{"formula": "lanthanum palladium silicide (LaPdSi)", "sg": "I41md, #109", "xc": "r²SCAN", "phonon energy below which half of the resistivity at 77 K lies [meV]": 11}
{"formula": "Sc3RhAl3Si2", "sg": "P-62m", "xc": "r²SCAN", "phonon energy below which half of the resistivity at 77 K lies [meV]": 20}
{"formula": "scandium magnesium oxide (Sc3MgO)", "sg": "Pm-3m, #221", "xc": "r²SCAN", "phonon energy below which half of the resistivity at 77 K lies [meV]": 23}
{"formula": "platinum telluride (Pt3Te2)", "sg": "R32, #155", "xc": "PBEsol + spin-orbit coupling", "phonon energy below which half of the resistivity at 77 K lies [meV]": 9.5}
{"formula": "AsTeTi", "sg": "Immm, #71", "xc": "r²SCAN", "phonon energy below which half of the resistivity at 77 K lies [meV]": 15}
{"formula": "strontium tantalum oxide (Sr3Ta4O12)", "sg": "Im-3, #204", "xc": "r²SCAN", "phonon energy below which half of the resistivity at 77 K lies [meV]": 17}
{"formula": "L12 Ir3Ti", "xc": "PBEsol + spin-orbit coupling", "phonon energy below which half of the resistivity at 77 K lies [meV]": 18}
{"formula": "neodymium rhodium carbide (NdRh3C)", "sg": "Pm-3m, #221", "xc": "r²SCAN", "phonon energy below which half of the resistivity at 77 K lies [meV]": 14}
{"formula": "lanthanum palladium germanide (LaPd2Ge2)", "sg": "I4/mmm, #139", "xc": "r²SCAN", "phonon energy below which half of the resistivity at 77 K lies [meV]": 7.1}
{"formula": "tantalum telluride (Ta2Te)", "sg": "P4/nmm, #129", "xc": "r²SCAN", "phonon energy below which half of the resistivity at 77 K lies [meV]": 9.6}
{"formula": "FeSi", "sg": "Pm-3m", "xc": "r²SCAN", "phonon energy below which half of the resistivity at 77 K lies [meV]": 13}
{"formula": "lanthanum palladium antimonide (LaPdSb2)", "sg": "P4/nmm, #129", "xc": "r²SCAN", "phonon energy below which half of the resistivity at 77 K lies [meV]": 4.4}
{"formula": "Ca-Ag compound CaAg", "sg": "Cmcm, #63", "xc": "r²SCAN", "phonon energy below which half of the resistivity at 77 K lies [meV]": 8.3}
{"formula": "lanthanum platinum germanide (LaPtGe2)", "sg": "Cmcm, #63", "xc": "PBEsol + spin-orbit coupling", "phonon energy below which half of the resistivity at 77 K lies [meV]": 9.0}
{"formula": "B11 AuTi", "sg": "P4/nmm, #129", "xc": "r²SCAN", "phonon energy below which half of the resistivity at 77 K lies [meV]": 10}
{"formula": "Ta-W compound TaW", "sg": "Cmmm, #65", "xc": "r²SCAN", "phonon energy below which half of the resistivity at 77 K lies [meV]": 17}
{"formula": "strontium platinum germanide (SrPt4Ge12)", "sg": "Im-3, #204", "xc": "r²SCAN", "phonon energy below which half of the resistivity at 77 K lies [meV]": 9.3}
{"formula": "dysprosium nickel antimonide (Dy5Ni2Sb)", "sg": "I4/mcm, #140", "xc": "r²SCAN", "phonon energy below which half of the resistivity at 77 K lies [meV]": 5.5}
{"formula": "barium platinum silicide (BaPtSi)", "sg": "P213, #198", "xc": "PBEsol + spin-orbit coupling", "phonon energy below which half of the resistivity at 77 K lies [meV]": 9.7}
{"formula": "Rh3Pb2Se2", "sg": "R-3m", "xc": "PBEsol + spin-orbit coupling", "phonon energy below which half of the resistivity at 77 K lies [meV]": 7.8}
{"formula": "rhenium nitride (Re3N)", "sg": "P-6m2, #187", "xc": "PBEsol + spin-orbit coupling", "phonon energy below which half of the resistivity at 77 K lies [meV]": 20}
{"formula": "CeMg2Si2-type As2BaPd2", "xc": "r²SCAN", "phonon energy below which half of the resistivity at 77 K lies [meV]": 7.7}
{"formula": "PtAuAl4", "sg": "P4/mmm", "xc": "r²SCAN", "phonon energy below which half of the resistivity at 77 K lies [meV]": 10}
{"formula": "La-Sn compound LaSn", "sg": "Cmcm, #63", "xc": "r²SCAN", "phonon energy below which half of the resistivity at 77 K lies [meV]": 10}
{"formula": "BaIrIn2", "sg": "Cmcm", "xc": "r²SCAN", "phonon energy below which half of the resistivity at 77 K lies [meV]": 8.5}
{"formula": "Sr-Pd-Pt compound Sr2PdPt2", "sg": "Immm, #71", "xc": "r²SCAN", "phonon energy below which half of the resistivity at 77 K lies [meV]": 9.7}
{"formula": "Sr-Ca-Ir compound Sr2Ca6Ir", "sg": "Fm-3m, #225", "xc": "r²SCAN", "phonon energy below which half of the resistivity at 77 K lies [meV]": 7.3}
{"formula": "Dy3SnC", "sg": "Pm-3m", "xc": "r²SCAN", "phonon energy below which half of the resistivity at 77 K lies [meV]": 11}
{"formula": "lanthanum copper germanide (LaCu2Ge2)", "sg": "I4/mmm, #139", "xc": "r²SCAN", "phonon energy below which half of the resistivity at 77 K lies [meV]": 9.7}
{"formula": "ordered Ta0.8Nb0.2", "sg": "I4/m, #87", "xc": "PBEsol + spin-orbit coupling", "phonon energy below which half of the resistivity at 77 K lies [meV]": 12}
{"formula": "Zr-Rh-Zn-Al compound ZrRh4Zn2Al", "sg": "P4/mmm, #123", "xc": "r²SCAN", "phonon energy below which half of the resistivity at 77 K lies [meV]": 16}
{"formula": "Pd-In compound Pd3In7", "sg": "Im-3m, #229", "xc": "r²SCAN", "phonon energy below which half of the resistivity at 77 K lies [meV]": 8.4}